Crystal & Symmetry & Functional & Energy of formation [eV per atom] & observed \\
\hline
gold rhenium chloride Au$_2$ReCl$_6$ & P2$_1$/m & r²SCAN+rVV10 & -0.57 & - \\
Th2V2Fe15 & R-3m & DFT (r2SCAN) & 0.00 & - \\
nickel iron sulfide Ni$_{11}$Fe$_4$S$_{16}$ & P3m1 & DFT (r2SCAN) & -0.48 & - \\
ThRh$_6$SbAs$_3$ & P-6m2 & DFT (r2SCAN) & -0.72 & - \\
La3W2N6 & I4/mmm & DFT (r2SCAN) & -1.30 & - \\
lithium copper selenide Li$_4$Cu$_2$Se$_3$ & Imm2 & r²SCANh & -1.02 & - \\
Rb$_2$SiAs$_2$ & Ibam & HSEsol & -0.52 & - \\
Gd2S3-type Y$_2$O$_3$ & - & DFT (r2SCAN) & -3.77 & Y2O3 (Ia-3): formation enthalpy = -440 kcal/mol (298 K) \\